{"formula": "Si28B24N54C8H10 model of amorphous SiBCN with 8 at.% hydrogen", "case": "reaction Si-N + H2O → Si-OH + H-N of one molecule with one Si-N bond, at one 1.71 Å bond picked as typical, with the attacked Si bonded to 3 N and 1 C, and the leaving N to 1 H and 2 Si at angles of 114° and 128° to the bond", "xc": "transition-state theory on r2SCAN+rVV10", "remark": "not checked against measurements; the glass is a bond-switching model; the attacked bond doesn't fully break; no tunnelling or back reaction", "log10 of the prefactor in s⁻¹ (including the zero-point term, 25 °C)": 12.7, "log10 of the prefactor in s⁻¹ (including the zero-point term, 400 °C)": 11.9, "log10 of the prefactor in s⁻¹ (including the zero-point term, 900 °C)": 11.6}
{"formula": "bare GaN(10-10) surface", "case": "C atom (in C2H3O2; bonded to 2 O and C) of reacted acetic acid (split into C2H3O2 (on Ga) and H (on N)), coverage 1.01 per nm²", "xc": "r2SCAN+rVV10", "remark": "other products may be lower", "shortest bond length C-O [Å]": 1.26, "longest bond length C-O [Å]": 1.28, "bond length C-C [Å]": 1.49, "height above the adsorbate-free surface's top heavy atom [Å]": 2.2}
{"formula": "CoCl + CO⁺ product channel in the gas-phase dissociation of CoCl(CO)⁺", "xc": "ωB97M-V//ωB97X-D3(BJ)", "remark": "not checked against measurements", "dissociation energy at 0 K [eV]": 7.02}
{"formula": "amorphous GeS2", "case": "reaction Ge-S + HF → Ge-F + H-S of one molecule with one Ge-S bond, at one 2.14 Å bond picked for a low product, with the attacked Ge bonded to 3 S, and the leaving S to 2 Ge at an angle of 100° to the bond", "xc": "PBE0-D3(BJ) on r2SCAN+rVV10 geometries", "remark": "the same calculation in r2SCAN+rVV10 missed its lab check on reaction energies; a learned potential made the glass; the molecule splits at another bond first; the attacked bond doesn't fully break", "reaction energy (from the free gas and the empty glass, negative if favourable) [eV]": -0.70}